DFT results

1. amorphous InGaZnO4, nearest metal to an H on metal at interstitial H (charge -1): HSE06 ΔSCF on r²SCAN geometries (remark: not checked against measurements; a learned potential made the glass; without the cell's charged background, about 0.2 eV higher per unit of positive charge; some sites aren't minima in HSE06; some sites include a lasting rearrangement of the glass; most sites probably have a lower form) mean shift in Ga 2p core-electron binding energy (ΔCEBE) across 18 sites where the atom is gallium, measured from that element's average in the defect-free film -0.19 eV, Ga 2p XPS binding-energy shift from the element's average in the defect-free film (lowest of 18 sites occupied by Ga) -0.52 eV, highest Ga 2p core-level shift among 18 Ga sites, relative to the mean Ga 2p binding energy of the defect-free film 0.50 eV, ΔBE(Ga 2p) vs. the defect-free film's Ga mean, avg. of the 8 sites bonded to 4 O + 1 H -0.23 eV
2. amorphous ternary oxide containing gallium and zinc in a mole ratio of 2 to 1, Ga atom (neighbours O at 1.86, 1.90 and 1.90 Å; H at 1.55 Å; nearest metal Ga at 2.77 Å; 1.55 Å from the defect) at interstitial H (charge -1; as H on metal; nearest metals Ga at 1.5 Å, Zn at 2.4 Å, Ga at 2.5 Å, Ga at 2.9 Å and Ga at 3.3 Å): LAK ΔSCF on r²SCAN geometries (remark: not checked against measurements; a learned potential made the glass; usually not the lowest form at this charge; without the cell's charged background, about 0.2 eV higher per unit of positive charge) Ga 2p core-level shift (CLS) from the mean Ga binding energy in the pristine film -0.06 eV
3. amorphous Al2O3 on β-Ga2O3(-201), Ga atom (bonded to 5 O at 1.95 to 2.23 Å and 1 Ga at 2.61 Å; 1.9 Å from the defect's centre; 2.1 Å into the β-Ga2O3 from the interface) at an O vacancy (charge 0; 0.8 Å into the β-Ga2O3 from the interface) in a stack: PBEsol ΔSCF on HSE06 geometries (remark: atoms' shifts narrowly missed their lab check; one small model of the interface; the glass has partly ordered) total Ga 2p core-level shift referenced to the mean line of defect-free β-Ga2O3 -0.28 eV, initial-state part of the Ga 2p shift (relative to the mean line inside the β-Ga2O3 without the defect) 0.24 eV, final-state (screening) part of the Ga 2p shift (relative to the mean line inside the β-Ga2O3 without the defect) -0.52 eV
4. Al2O3 on Ga-terminated GaAs(001), Ga atom (bonded to 1 O at 2.26 Å and 2 As at 2.58 to 2.65 Å; 0.0 Å from the defect's centre; 0.2 Å into the GaAs from the interface) at a Ga dangling bond (backed by two As and one O) (charge -1; 0.2 Å into the GaAs from the interface) in a stack: HSE06 ΔSCF (remark: atoms' shifts narrowly missed their lab check; one small model of the interface; includes a wider rearrangement of the stack) Ga 2p BE shift vs. the same atom without the defect -0.75 eV